Calculated properties

According to DFT-r2SCAN, CuIn2AsSe2 (I-4m2) has a GH of 24.60 GPa, an E_VRH of 64.87 GPa, an elastic constant C11 of 101.4 GPa, an elastic constant C12 of 30.03 GPa, an elastic constant C13 of 49.10 GPa and an elastic constant C33 of 77.53 GPa.
According to PET-OMat-S (machine-learned potential), Tl2CdTe2 (P21/m) has a GH of 6.50 GPa, an E_VRH of 16.70 GPa, a Poisson's ratio (Voigt–Reuss–Hill average) of 0.285, a longitudinal acoustic velocity (polycrystalline average) of 1.786 km s⁻¹, a transverse sound velocity vt of the polycrystalline aggregate of 0.979 km s⁻¹ and a θD from elastic constants of 96.64 K.
According to N12, LiCa2CuO4 (P4/mmm) has a GH of 56.81 GPa, an E_VRH of 145.8 GPa, an elastic constant C11 of 305.6 GPa, an elastic constant C12 of 55.74 GPa and an elastic constant C13 of 24.32 GPa.
At the WC level, CuGaCl4 (I-4) shows a GH of 7.09 GPa, an E_VRH of 17.11 GPa, an elastic constant C11 of 14.05 GPa, an elastic constant C12 of 3.13 GPa and an elastic constant C13 of 10.20 GPa.
According to SevenNet-0 (machine-learned potential), CoNi2Ag3In6 (Pm) has a GH of 14.91 GPa, an E_VRH of 42.14 GPa, a Poisson's ratio (Voigt–Reuss–Hill average) of 0.414, a longitudinal acoustic velocity (polycrystalline average) of 3.366 km s⁻¹, a transverse sound velocity vt of the polycrystalline aggregate of 1.292 km s⁻¹ and a θD from elastic constants of 165.2 K.
According to MACE-MPA-0 (machine-learned potential), PbHg3Te4 (P-43m) has a GH of 2.29 GPa, an E_VRH of 6.72 GPa, an elastic constant C11 of 40.57 GPa, an elastic constant C12 of 32.42 GPa, an elastic constant C44 of 1.52 GPa and a Poisson's ratio (Voigt–Reuss–Hill average) of 0.468.
According to SevenNet-l3i5 (machine-learned potential), Ta8GaP3 (P422) has a GH of 71.06 GPa, an E_VRH of 191.1 GPa, an elastic constant C11 of 294.6 GPa, an elastic constant C12 of 158.9 GPa, an elastic constant C13 of 172.1 GPa and an elastic constant C33 of 253.4 GPa.
According to PET-OMAD-S (machine-learned potential), Sr4GeSeCl2 (P2/m) has a GH of 17.07 GPa, an E_VRH of 42.11 GPa, a Poisson's ratio (Voigt–Reuss–Hill average) of 0.234, a longitudinal acoustic velocity (polycrystalline average) of 3.546 km s⁻¹, a transverse sound velocity vt of the polycrystalline aggregate of 2.091 km s⁻¹ and a θD from elastic constants of 220.9 K.
According to MACE-MPA-0 (machine-learned potential), Fe5Pt3 (I4/mmm) has a GH of 75.01 GPa, an E_VRH of 200.5 GPa, an elastic constant C11 of 277.3 GPa, an elastic constant C12 of 149.6 GPa, an elastic constant C13 of 184.7 GPa and an elastic constant C33 of 248.0 GPa.
At the PET-MAD-S 1.6 (machine-learned potential) level, Ta4Pt5Pd (P4/mmm) shows a GH of 99.18 GPa, an E_VRH of 258.7 GPa, an elastic constant C11 of 381.3 GPa, an elastic constant C12 of 105.9 GPa, an elastic constant C13 of 161.6 GPa and an elastic constant C33 of 365.4 GPa.
At the MACE-MPA-0 (machine-learned potential) level, Cr5Si (P-3m1) shows a GH of 90.95 GPa, an E_VRH of 238.3 GPa, an elastic constant C11 of 321.6 GPa, an elastic constant C12 of 150.0 GPa, an elastic constant C13 of 148.0 GPa and an elastic constant C33 of 347.5 GPa.
According to DFT-PBEsol, Li3VO4 (I4/mmm) (keeping the Li3NbO4 lattice) has a GH of 72.44 GPa, an E_VRH of 161.3 GPa, an elastic constant C11 of 173.6 GPa, an elastic constant C12 of 54.76 GPa, an elastic constant C13 of 34.70 GPa and an elastic constant C33 of 80.78 GPa.
At the DFT-PBEsol level, Lu2CN2O2 (P63/mmc) (remark: doubtful: the cell is unstable against strain in DFT) shows a GH of 30.42 GPa, an E_VRH of 85.04 GPa, an elastic constant C11 of 199.6 GPa, an elastic constant C12 of 100.9 GPa, an elastic constant C13 of 96.32 GPa and an elastic constant C33 of 268.0 GPa.
According to PET-OMat-S+D3(BJ) (machine-learned potential), Cs2CeCl6 (Fm-3m) has a GH of 3.80 GPa, an E_VRH of 10.22 GPa, an elastic constant C11 of 14.19 GPa, an elastic constant C12 of 9.36 GPa, an elastic constant C44 of 5.15 GPa and a Poisson's ratio (Voigt–Reuss–Hill average) of 0.345.
At the PET-MAD-S 1.6 (machine-learned potential) level, Pb5Ge4Si7 (Pm) shows a GH of 21.52 GPa, an E_VRH of 57.14 GPa, a Poisson's ratio (Voigt–Reuss–Hill average) of 0.328, a longitudinal acoustic velocity (polycrystalline average) of 3.740 km s⁻¹, a transverse sound velocity vt of the polycrystalline aggregate of 1.893 km s⁻¹ and a θD from elastic constants of 212.4 K.
At the PET-OMAD-S (machine-learned potential) level, Ta8Hg (I4/mmm) shows a GH of 43.49 GPa, an E_VRH of 120.9 GPa, an elastic constant C11 of 206.9 GPa, an elastic constant C12 of 177.6 GPa, an elastic constant C13 of 160.6 GPa and an elastic constant C33 of 234.1 GPa.